First-principles data

| Crystal | Space group | System | Theory | Remark | Result |
|---|---|---|---|---|---|
| cubic Ba<sub>2</sub>NbO<sub>6</sub>Ti (100) surface | #225 | terminated by a half layer of Ba<sub>2</sub>O<sub>2</sub>, with TiNbO<sub>4</sub> beneath | r2SCAN | - | E<sub>surf</sub> 1.45 J m-2 |
| triclinic AgGaS<sub>5</sub>Zn<sub>3</sub> | #1 | Ni substituting for Zn, Wyckoff position 1a (0.01, 0.79, 0.41) | r2SCAN with HSE06 band edges | further charges may be stable | E(+/0) - E<sub>VBM</sub> 0.32 eV; E<sub>CBM</sub> - E(+/0) 2.54 eV; E(0/-) - E<sub>VBM</sub> 1.92 eV; E<sub>CBM</sub> - E(0/-) 0.93 eV |
| rhombohedral InSeTeY | #160 | - | r2SCAN+rVV10 | - | energy above the convex hull 79 meV per atom; crystal binding energy relative to isolated atoms 4.34 eV/atom; density 5.48 g cm⁻³; SOC-corrected formation energy -1.288 eV/atom |
| trigonal Cu<sub>2</sub>Mg<sub>2</sub>Sb<sub>4</sub>Sr<sub>3</sub> (10-11) surface | #164 | Cu-terminated, with Sb, Sr, Mg and Sb beneath, from the bulk band edges | HSE06 | - | E<sub>vac</sub> − E<sub>VBM</sub> 3.56 eV |
| zincblende aluminum monophosphide | #216 | Co substituting for Al | r2SCAN with HSE06 band edges | - | unpaired electron count at charge +1 1; unpaired electron count at charge 0 2; unpaired electron count at charge -1 3 |
| hexagonal Cu<sub>3</sub>Pd<sub>2</sub>Sr (0001) surface | #191 | SrPd<sub>2</sub>-terminated, with 3 Cu beneath | r2SCAN | - | work function 3.28 eV |
| diamond cubic elemental silicon | - | Zn at a substitutional site adjacent to an interstitial Fe atom | HSE06 | - | total spin moment for q = 0 4 Bohr magnetons; total spin moment for q = -1 3 Bohr magnetons |
| tetragonal carbon dioxide (001) surface | #136 | terminated by a half layer of CO<sub>2</sub>, with CO<sub>2</sub> beneath, from the bulk band edges | HSE06 | - | E<sub>vac</sub> − E<sub>VBM</sub> 9.44 eV |
| monoclinic NiPt<sub>3</sub>Si<sub>4</sub> (10-1) surface | #11 | PtSi-terminated, with Pt beneath | r2SCAN | - | tensile surface stress τ averaged over in-plane directions 2.9 N/m |
| monoclinic indium gallium zinc oxide | #10 | F substituting for O adjacent to Si substituting for Ga, modeled as an ordered alloy | HSE06 | shallow levels aren't counted | charge state stable across the entire band gap 2 e |
| rhombohedral lead zirconate titanate 50/50 | #160 | P substituting for O, 9b (0.18, 0.82, 0.8) | HSE06 | further charges may be stable | E(3+/-) - E<sub>VBM</sub> 2.40 eV; E<sub>CBM</sub> - E(3+/-) 1.50 eV |
| tetragonal Ga<sub>2</sub>S<sub>2</sub>Te | #109 | Ni substituting for Ga | r2SCAN+rVV10 with HSE06 band edges | - | zero-phonon energy for electron capture at a centre of charge 0 2.19 eV; relaxation energy E<sub>rel</sub> (electron capture, initial charge 0) 0.25 eV; mean phonon energy E<sub>ph</sub> for capture of an electron by the 0 charge state 30 meV; HR factor S, lower limit (e⁻ capture, charge state 0) 8.5; classical electron capture barrier ΔE<sub>b</sub> (initial charge 0) 3.70 eV; luminescence peak if a centre of charge 0 captures an electron radiatively 1.94 eV |
| La2W2O9 | P-1 | (100) surface, ending in half a plane of O over half a plane of O and O, from the bulk band edges | r2SCAN | - | electron affinity χ 3.96 eV |
| tetragonal As<sub>5</sub>Co<sub>5</sub>Ta<sub>4</sub> | #82 | Co monovacancy, 8g site at (0.11, 0.71, 0.49), under growth conditions most favorable to the defect | r2SCAN with HSE06 band edges | - | charge-state +1 formation energy (E<sub>F</sub> at the VB maximum) -0.05 eV; charge-state 0 formation energy (E<sub>F</sub> at the VB maximum) 1.44 eV; charge-state -1 formation energy (E<sub>F</sub> at the VB maximum) 3.10 eV |
| rhombohedral Pt<sub>4</sub>Zr<sub>3</sub> (10-11) surface | #148 | Pt-terminated, with Zr, Zr, Pt and Pt beneath | r2SCAN | - | work function 3.75 eV |
| zincblende Ge<sub>0.5</sub>Si<sub>0.5</sub> | #216 | interstitial Al atom | r2SCAN with HSE06 band edges | - | E(+/0) - E<sub>VBM</sub> 1.07 eV; E<sub>CBM</sub> - E(+/0) 0.02 eV |
| tungstenite (tungsten(IV) sulfide) | #194 | interstitial Al atom | r2SCAN+rVV10 with HSE06 band edges | further charges may be stable | unpaired electron count at charge +3 0.00; unpaired electron count at charge +2 1; unpaired electron count at charge +1 0.00 |
| orthorhombic HoMnSi (100) surface | #62 | Ho-terminated, with Mn beneath | r2SCAN | 4f moments left out | local magnetic moment of the topmost Mn atoms 3.91 Bohr magnetons |
| tetragonal AlY<sub>5</sub>Zn<sub>4</sub> (110) surface | #123 | AlY5Zn4-terminated, with AlY5Zn4 beneath | r2SCAN | - | shift of the outer Zn atoms toward the vacuum, relative to the slab midplane -0.11 Å; shift of the outer Al atoms toward the vacuum, relative to the slab midplane -0.11 Å; shift of the outer Y atoms toward the vacuum, relative to the slab midplane -0.01 Å |
| tetragonal As<sub>4</sub>BeSn<sub>2</sub>Zn | #82 | Sn monovacancy, 2b position, fractional coordinates 0, 0, 0.5, optimal growth conditions for forming the defect | r2SCAN with HSE06 band edges | further charges may be stable | formation energy with the Fermi level at midgap 1.81 eV |
| orthorhombic Br<sub>5</sub>CK<sub>2</sub>OOs (011) surface | #62 | O-terminated, with KBr beneath, from the bulk band edges | HSE06 | - | E<sub>vac</sub> − E<sub>VBM</sub> 6.61 eV |
| tetragonal MgNi<sub>2</sub>O<sub>4</sub> (101) surface | #88 | terminated by 2 O, with 3 Ni beneath, from the bulk band edges | r2SCAN | - | E<sub>vac</sub> − E<sub>VBM</sub> 6.94 eV |
| triclinic AsBiNiO<sub>5</sub> (001) surface | #2 | terminated by a half layer of BiO, with a half layer of BiO and O beneath | r2SCAN+U | - | E<sub>surf</sub> 0.72 J m-2 |
| LaAl4 | I4/mmm | (001) surface, ending in half a plane of La over Al | r2SCAN | - | work function 2.99 eV |
| bixbyite indium sesquioxide | #206 | C substituting for O | HSE06 | the host may rearrange around C_O(+4) | metastable E(5+/4+) - E<sub>VBM</sub> 1.24 eV; metastable E<sub>CBM</sub> - E(5+/4+) 1.36 eV |
| orthorhombic GaZn<sub>5</sub>Zr<sub>6</sub> (011) surface | #71 | terminated by a half layer of Zn, with Zr, Zn, Zr, Zn, Zr and Ga beneath | r2SCAN | - | E<sub>surf</sub> 1.88 J m-2 |
| orthorhombic Ag<sub>2</sub>F<sub>2</sub>O<sub>6</sub>Se<sub>2</sub>Zr | #64 | S substituting for F, Wyckoff site 8f, x = 0, y = 0.09, z = 0.12, chemical potentials fixed by the decomposition phases | r2SCAN with HSE06 band edges | further charges may be stable | formation energy with the Fermi level at midgap 5.06 eV |
| rhombohedral NdTe<sub>2</sub>Tl (10-14) surface | #166 | Te-terminated, with TlNd beneath, from the bulk band edges | r2SCAN+rVV10 | 4f levels left out | E<sub>vac</sub> − E<sub>VBM</sub> 4.13 eV |
| monoclinic HfSe<sub>4</sub>Te | #10 | - | r2SCAN+rVV10 | - | area-normalized exfoliation energy 17.8 meV/Å²; exfoliation energy 77 meV per atom; monolayer IP 5.80 eV; electron affinity of the monolayer 4.57 eV |
| 3C-carborundum | - | Cl substituting for C, optimal growth conditions for forming the defect | r2SCAN with HSE06 band edges | further charges may be stable | formation energy with the Fermi level at midgap 4.54 eV |
| orthorhombic LiN<sub>3</sub>Si<sub>2</sub> | #36 | Li antisite on the Si site | r2SCAN with HSE06 band edges | - | zero-phonon energy for electron capture at a centre of charge -2 3.15 eV; relaxation energy E<sub>rel</sub> (electron capture, initial charge -2) 0.91 eV; mean phonon energy E<sub>ph</sub> for capture of an electron by the -2 charge state 86 meV; HR factor S, lower limit (e⁻ capture, charge state -2) 10.5; classical electron capture barrier ΔE<sub>b</sub> (initial charge -2) 1.39 eV; luminescence peak if a centre of charge -2 captures an electron radiatively 2.25 eV |
| BaRuO4F | P-1 | (001) surface, ending in 2 O over Ru | r2SCAN | - | local magnetic moment of the topmost Ru atoms 0.33 Bohr magnetons |